Simulation summary

## PtAl (#198), free-standing [111] nanowire (d = 1.09 nm), 54-atom Al27Pt27 repeat unit, axial transport at 300 K
r²SCAN results
remark: not checked against measurements; partly reconstructed from the ideal cut; the k-mesh may miscount a channel
ballistic conductance at E − E_F = -0.2 eV: 2.42 G₀
ballistic conductance at E − E_F = -0.1 eV: 2.37 G₀
ballistic conductance at E − E_F = +0.1 eV: 2.12 G₀
ballistic conductance at E − E_F = +0.2 eV: 2.80 G₀

## tantalum(III) nitride (#187), free-standing [10-10] nanowire (d = 0.99 nm), 36-atom Ta18N18 repeat unit, axial transport at 300 K
r²SCAN results
remark: not checked against measurements; magnetic here, unlike the bulk, perhaps spuriously
ballistic conductance at E − E_F = -0.2 eV: 2.31 G₀
ballistic conductance at E − E_F = -0.1 eV: 2.15 G₀
ballistic conductance at E − E_F = +0.1 eV: 1.85 G₀
ballistic conductance at E − E_F = +0.2 eV: 1.76 G₀

## tungsten monocarbide (#187), free-standing [0001] nanowire (d = 0.61 nm), 8-atom W4C4 repeat unit, axial transport at 300 K
PBEsol + non-self-consistent spin-orbit coupling on rescaled r2SCAN geometries results
remark: not checked against measurements; partly reconstructed from the ideal cut; functionals differ widely on its moments; run without spin, though it may be magnetic
ballistic conductance at E − E_F = -0.2 eV: 3.04 G₀
ballistic conductance at E − E_F = -0.1 eV: 3.20 G₀
ballistic conductance at E − E_F = +0.1 eV: 4.44 G₀
ballistic conductance at E − E_F = +0.2 eV: 5.58 G₀

## tungsten silicide (#139), free-standing [100] nanowire (d = 0.46 nm), 4-atom W2Si2 repeat unit, axial transport at 300 K
PBEsol on rescaled r2SCAN geometries results
remark: not checked against measurements; the relaxation wasn't fully converged; functionals differ widely on its moments
ballistic conductance at E − E_F = -0.2 eV: 3.96 G₀
ballistic conductance at E − E_F = -0.1 eV: 3.72 G₀
ballistic conductance at E − E_F = +0.1 eV: 4.00 G₀
ballistic conductance at E − E_F = +0.2 eV: 3.92 G₀

## platinum monosilicide (#62), free-standing [010] nanowire (d = 0.86 nm), 14-atom Pt7Si7 repeat unit, axial transport at 300 K
PBEsol on rescaled r2SCAN geometries results
remark: not checked against measurements; partly reconstructed from the ideal cut
ballistic conductance at E − E_F = -0.2 eV: 4.79 G₀
ballistic conductance at E − E_F = -0.1 eV: 3.65 G₀
ballistic conductance at E − E_F = +0.1 eV: 3.10 G₀
ballistic conductance at E − E_F = +0.2 eV: 3.77 G₀

## niobium monoarsenide (#109), free-standing [100] nanowire (d = 0.81 nm), 10-atom Nb5As5 repeat unit, axial transport at 300 K
PBEsol on rescaled r2SCAN geometries results
remark: not checked against measurements; very sensitive to the Fermi level
Sharvin conductance: 2.24 G₀
ballistic conductance per unit area: 0.345 ×10¹⁵ S/m²
Sharvin conductance per unit area relative to the bulk value: 6.35
CRTA conductivity divided by the bulk value at identical τ: 6.78

## iridium (#225), free-standing [111] nanowire (d = 1.22 nm), temperature 300 K, axial current flow, 55 atoms in the 1D unit cell
PBEsol on rescaled r2SCAN geometries results
remark: not checked against measurements
ballistic conductance at E − E_F = -0.2 eV: 11.2 G₀
ballistic conductance at E − E_F = -0.1 eV: 10.6 G₀
ballistic conductance at E − E_F = +0.1 eV: 8.05 G₀
ballistic conductance at E − E_F = +0.2 eV: 8.90 G₀

## Al (Fm-3m), free-standing 0.76 nm diameter [110] nanowire, 8 atoms per repeat, 300 K, current along the wire
RPBE on rescaled r2SCAN geometries results
remark: not checked against measurements
Sharvin conductance: 11.5 G₀
ballistic conductance per unit area: 1.92 ×10¹⁵ S/m²
Sharvin conductance per unit area relative to the bulk value: 1.33
CRTA conductivity divided by the bulk value at identical τ: 0.996

## Co (P63/mmc), free-standing 0.85 nm diameter [0001] nanowire, 22 atoms per repeat, 300 K, current along the wire
RPBE on rescaled PBEsol geometries results
remark: not checked against measurements
Sharvin conductance: 7.02 G₀
ballistic conductance per unit area: 0.903 ×10¹⁵ S/m²
Sharvin conductance per unit area relative to the bulk value: 0.676
CRTA conductivity divided by the bulk value at identical τ: 0.648
G↑/(G↑ + G↓) in the ballistic limit (↑ = majority spin): 44 %

## IrAl (Pm-3m), free-standing 0.98 nm diameter [110] nanowire, 24 atoms per repeat, as Al12Ir12, 300 K, current along the wire
RPBE on rescaled r2SCAN geometries results
remark: not checked against measurements
Sharvin conductance: 6.57 G₀
ballistic conductance per unit area: 0.654 ×10¹⁵ S/m²
Sharvin conductance per unit area relative to the bulk value: 2.03
CRTA conductivity divided by the bulk value at identical τ: 1.30

## iridium monosilicide (#62), free-standing [100] nanowire (d = 0.62 nm), 12-atom Ir6Si6 repeat unit, axial transport at 300 K
RPBE on rescaled r2SCAN geometries results
remark: not checked against measurements; functionals differ widely on its moments
ballistic conductance at E − E_F = -0.2 eV: 2.58 G₀
ballistic conductance at E − E_F = -0.1 eV: 3.22 G₀
ballistic conductance at E − E_F = +0.1 eV: 2.26 G₀
ballistic conductance at E − E_F = +0.2 eV: 1.94 G₀

## rhodium aluminide (#221), free-standing [110] nanowire (d = 1.52 nm), 58-atom Al29Rh29 repeat unit, axial transport at 300 K
PBEsol on rescaled r2SCAN geometries results
remark: not checked against measurements; its moments gain little, and may vanish with more k-points; the k-mesh may miscount a channel
ballistic conductance at E − E_F = -0.2 eV: 7.25 G₀
ballistic conductance at E − E_F = -0.1 eV: 9.20 G₀
ballistic conductance at E − E_F = +0.1 eV: 8.67 G₀
ballistic conductance at E − E_F = +0.2 eV: 8.45 G₀

## tantalum monoarsenide (#109), free-standing [110] nanowire (d = 0.6 nm), 8-atom Ta4As4 repeat unit, axial transport at 300 K
PBEsol + non-self-consistent spin-orbit coupling on rescaled r2SCAN geometries results
remark: not checked against measurements; partly reconstructed from the ideal cut
ballistic conductance at E − E_F = -0.2 eV: 3.01 G₀
ballistic conductance at E − E_F = -0.1 eV: 3.00 G₀
ballistic conductance at E − E_F = +0.1 eV: 2.99 G₀
ballistic conductance at E − E_F = +0.2 eV: 2.81 G₀

## nickel disilicide (#225), free-standing [100] nanowire (d = 1.21 nm), 48-atom Ni16Si32 repeat unit, axial transport at 300 K
r²SCAN results
remark: not checked against measurements; very sensitive to the Fermi level
Sharvin conductance: 5.72 G₀
ballistic conductance per unit area: 0.382 ×10¹⁵ S/m²
Sharvin conductance per unit area relative to the bulk value: 0.732
CRTA conductivity divided by the bulk value at identical τ: 0.493

## dipalladium silicide (#189), free-standing [0001] nanowire (d = 0.96 nm), 18-atom Pd12Si6 repeat unit, axial transport at 300 K
PBEsol on rescaled r2SCAN geometries results
remark: not checked against measurements
ballistic conductance at E − E_F = -0.2 eV: 5.62 G₀
ballistic conductance at E − E_F = -0.1 eV: 6.56 G₀
ballistic conductance at E − E_F = +0.1 eV: 5.25 G₀
ballistic conductance at E − E_F = +0.2 eV: 5.14 G₀

## Os (P63/mmc), free-standing 1.24 nm diameter [0001] nanowire, 37 atoms per repeat, 300 K, current along the wire
RPBE on rescaled r2SCAN geometries results
remark: not checked against measurements; functionals differ widely on its moments; the k-mesh may miscount a channel
Sharvin conductance: 12.9 G₀
ballistic conductance per unit area: 0.820 ×10¹⁵ S/m²
Sharvin conductance per unit area relative to the bulk value: 0.580
CRTA conductivity divided by the bulk value at identical τ: 0.191
G↑/(G↑ + G↓) in the ballistic limit (↑ = majority spin): 43 %

## scandium trialuminide (#221), free-standing [100] nanowire (d = 2.16 nm), 88-atom Al66Sc22 repeat unit, axial transport at 300 K
PBEsol on rescaled r2SCAN geometries results
remark: not checked against measurements; the k-mesh may miscount a channel
ballistic conductance at E − E_F = -0.2 eV: 21.0 G₀
ballistic conductance at E − E_F = -0.1 eV: 17.7 G₀
ballistic conductance at E − E_F = +0.1 eV: 19.0 G₀
ballistic conductance at E − E_F = +0.2 eV: 18.5 G₀

## cobalt disilicide (#225), free-standing [100] nanowire (d = 1.64 nm), 90-atom Co30Si60 repeat unit, axial transport at 300 K
RPBE on rescaled r2SCAN geometries results
remark: not checked against measurements; partly reconstructed from the ideal cut; the k-mesh may miscount a channel
ballistic conductance at E − E_F = -0.2 eV: 11.7 G₀
ballistic conductance at E − E_F = -0.1 eV: 10.0 G₀
ballistic conductance at E − E_F = +0.1 eV: 8.95 G₀
ballistic conductance at E − E_F = +0.2 eV: 7.45 G₀

## elemental tantalum (#229), free-standing [100] nanowire (d = 1.32 nm), temperature 300 K, axial current flow, 25 atoms in the 1D unit cell
r²SCAN results
remark: not checked against measurements; magnetic here, unlike the bulk, perhaps spuriously; functionals differ widely on its moments
ballistic conductance at E − E_F = -0.2 eV: 23.3 G₀
ballistic conductance at E − E_F = -0.1 eV: 23.9 G₀
ballistic conductance at E − E_F = +0.1 eV: 21.7 G₀
ballistic conductance at E − E_F = +0.2 eV: 20.5 G₀

## dinickel silicide (#62), free-standing [010] nanowire (d = 0.47 nm), 6-atom Ni4Si2 repeat unit, axial transport at 300 K
PBEsol on rescaled r2SCAN geometries results
remark: not checked against measurements
Sharvin conductance: 4.00 G₀
ballistic conductance per unit area: 1.80 ×10¹⁵ S/m²
Sharvin conductance per unit area relative to the bulk value: 2.72
CRTA conductivity divided by the bulk value at identical τ: 4.00

## moly disilicide (#139), free-standing [001] nanowire (d = 0.77 nm), 27-atom Mo9Si18 repeat unit, axial transport at 300 K
r²SCAN results
remark: not checked against measurements
ballistic conductance at E − E_F = -0.2 eV: 6.79 G₀
ballistic conductance at E − E_F = -0.1 eV: 6.85 G₀
ballistic conductance at E − E_F = +0.1 eV: 4.44 G₀
ballistic conductance at E − E_F = +0.2 eV: 4.98 G₀

## titanium(III) nitride (#225), free-standing [111] nanowire (d = 0.94 nm), 54-atom Ti27N27 repeat unit, axial transport at 300 K
PBEsol on rescaled r2SCAN geometries results
remark: not checked against measurements; functionals differ widely on its moments; the k-mesh may miscount a channel
Sharvin conductance: 2.38 G₀
ballistic conductance per unit area: 0.267 ×10¹⁵ S/m²
Sharvin conductance per unit area relative to the bulk value: 0.201
CRTA conductivity divided by the bulk value at identical τ: 0.0430
G↑/(G↑ + G↓) in the ballistic limit (↑ = majority spin): 40 %

## titanium monoaluminide (#123), free-standing [100] nanowire (d = 0.45 nm), indices of the four-atom cell, 4 atoms per repeat, as Al2Ti2, 300 K, current along the wire
PBEsol on rescaled r2SCAN geometries results
remark: not checked against measurements
ballistic conductance at E − E_F = -0.2 eV: 1.55 G₀
ballistic conductance at E − E_F = -0.1 eV: 1.95 G₀
ballistic conductance at E − E_F = +0.1 eV: 1.96 G₀
ballistic conductance at E − E_F = +0.2 eV: 1.43 G₀

## columbium (#229), free-standing [111] nanowire (d = 1.73 nm), temperature 300 K, axial current flow, 37 atoms in the 1D unit cell
PBEsol on rescaled r2SCAN geometries results
remark: not checked against measurements; functionals differ widely on its moments; its moments gain little, and may vanish with more k-points; the k-mesh may miscount a channel
ballistic conductance at E − E_F = -0.2 eV: 28.2 G₀
ballistic conductance at E − E_F = -0.1 eV: 23.8 G₀
ballistic conductance at E − E_F = +0.1 eV: 26.1 G₀
ballistic conductance at E − E_F = +0.2 eV: 24.3 G₀

## Ag (Fm-3m), free-standing 0.77 nm diameter [111] nanowire, 19 atoms per repeat, 300 K, current along the wire
RPBE on rescaled r2SCAN geometries results
remark: not checked against measurements
ballistic conductance at E − E_F = -0.2 eV: 5.30 G₀
ballistic conductance at E − E_F = -0.1 eV: 5.92 G₀
ballistic conductance at E − E_F = +0.1 eV: 4.12 G₀
ballistic conductance at E − E_F = +0.2 eV: 3.99 G₀

## elemental rhodium (#225), free-standing [100] nanowire (d = 1.21 nm), temperature 300 K, axial current flow, 32 atoms in the 1D unit cell
r²SCAN results
remark: not checked against measurements; magnetic here, unlike the bulk, perhaps spuriously; functionals differ widely on its moments
ballistic conductance at E − E_F = -0.2 eV: 11.2 G₀
ballistic conductance at E − E_F = -0.1 eV: 12.7 G₀
ballistic conductance at E − E_F = +0.1 eV: 14.5 G₀
ballistic conductance at E − E_F = +0.2 eV: 13.7 G₀

## Au (Fm-3m), free-standing 1.56 nm diameter [100] nanowire, 45 atoms per repeat, 300 K, current along the wire
RPBE on rescaled r2SCAN geometries results
remark: not checked against measurements
Sharvin conductance: 17.8 G₀
ballistic conductance per unit area: 0.694 ×10¹⁵ S/m²
Sharvin conductance per unit area relative to the bulk value: 0.827
CRTA conductivity divided by the bulk value at identical τ: 0.704

## dimolybdenum nitride (#141), free-standing [001] nanowire (d = 0.59 nm), 18-atom Mo12N6 repeat unit, axial transport at 300 K
PBEsol on rescaled r2SCAN geometries results
remark: not checked against measurements
ballistic conductance at E − E_F = -0.2 eV: 2.20 G₀
ballistic conductance at E − E_F = -0.1 eV: 1.42 G₀
ballistic conductance at E − E_F = +0.1 eV: 0.876 G₀
ballistic conductance at E − E_F = +0.2 eV: 1.81 G₀

## ruthenium monosilicide (#221), free-standing [100] nanowire (d = 0.93 nm), 16-atom Ru8Si8 repeat unit, axial transport at 300 K
RPBE on rescaled r2SCAN geometries results
remark: not checked against measurements; functionals differ widely on its moments; its moments gain little, and may vanish with more k-points
Sharvin conductance: 7.45 G₀
ballistic conductance per unit area: 0.830 ×10¹⁵ S/m²
Sharvin conductance per unit area relative to the bulk value: 1.87
CRTA conductivity divided by the bulk value at identical τ: 0.802

## vanadium disilicide (#180), free-standing [2-1-10] nanowire (d = 0.46 nm), 6-atom V2Si4 repeat unit, axial transport at 300 K
PBEsol on rescaled r2SCAN geometries results
remark: not checked against measurements; its moments gain little, and may vanish with more k-points
ballistic conductance at E − E_F = -0.2 eV: 0.991 G₀
ballistic conductance at E − E_F = -0.1 eV: 0.704 G₀
ballistic conductance at E − E_F = +0.1 eV: 0.822 G₀
ballistic conductance at E − E_F = +0.2 eV: 2.24 G₀

## molybdenum (#229), free-standing [111] nanowire (d = 1.18 nm), temperature 300 K, axial current flow, 19 atoms in the 1D unit cell
PBEsol + non-self-consistent spin-orbit coupling on rescaled r2SCAN geometries results
remark: not checked against measurements
ballistic conductance at E − E_F = -0.2 eV: 16.1 G₀
ballistic conductance at E − E_F = -0.1 eV: 17.2 G₀
ballistic conductance at E − E_F = +0.1 eV: 19.6 G₀
ballistic conductance at E − E_F = +0.2 eV: 24.0 G₀

## MoP (P-6m2), free-standing 0.95 nm diameter [2-1-10] nanowire, 16 atoms per repeat, as Mo8P8, 300 K, current along the wire
r²SCAN results
remark: not checked against measurements; magnetic here, unlike the bulk, perhaps spuriously
Sharvin conductance: 4.53 G₀
ballistic conductance per unit area: 0.493 ×10¹⁵ S/m²
Sharvin conductance per unit area relative to the bulk value: 0.822
CRTA conductivity divided by the bulk value at identical τ: 0.461
G↑/(G↑ + G↓) in the ballistic limit (↑ = majority spin): 45 %